rev-vdW-DF2 run on HCl* on NiSi2(111) (Si-terminated) with 7.8 H per nm² pre-adsorbed, in-plane cell area 1.15 nm² finished: Cl-H bond length within the adsorbate = 1.30 Å